Calculations on the (11-20) surface plane of AsCaHZn (R-3m) (8.2 Å thick) with r²SCAN+SOC (remark: doubtful: it includes the strain energy of another functional's geometry) yield a surface energy σ of 0.71 J m⁻².
Calculations on MnNi6Ta (P4/mmm) with r2SCAN yield a N(E) within ~0.4 eV of EF of 0.558 states/eV per atom, a spin polarization near the Fermi level of -13.55 % and a largest local magnetic moment (spin contribution) of 3.835 μB.
With r2SCAN, we obtain for CoGe4La4N4Pd3 (I-42m) a ρ of 7.774 g/cm^3, an avg. NN distance rNN of 2.156 Å, a unit cell dimension a of 5.578 Å, a lattice parameter c of 17.58 Å, an average bond length from Pd to its 8 closest atoms of 2.628 Å and an average bond length from Co to its 8 closest atoms of 2.563 Å.
With rMS-RPBEl, we obtain for BaSrCl4 (R-3m) a calculated minimum direct band gap of 6.173 eV.